r2SCAN predicts that La₃Ni₃Zn intermetallic [Cmcm, #63] has a ΔE_f of -0.30 eV per atom.
HSE06 gives BaSr4U3O14 [Cmce] a ΔE_f of -3.33 eV per atom.
r2SCAN+rVV10 gives Bi₂₄WSb₇Te₄₈ [Cm, #8] a ΔE_f of -0.16 eV per atom.
Experiment gives LiUO3 (R3c) a formation enthalpy of -1522.3 kJ/mol (298.15 K). r2SCAN gives LiNbO3-type LiUO₃ a ΔE_f of -3.19 eV per atom.
r2SCAN gives the strontium nickel copper phosphide Sr₃Ni₄Cu₂P₆ [Immm, #71] a ΔE_f of -0.78 eV per atom.
r2SCAN gives CaRuBi [P4/nmm] a ΔE_f of -0.33 eV per atom.
r2SCAN gives gold dioxide [P4₂/mnm, #136] a ΔE_f of 0.11 eV per atom.
PBE0 gives HfSnO4 [P2/c] a ΔE_f of -2.65 eV per atom.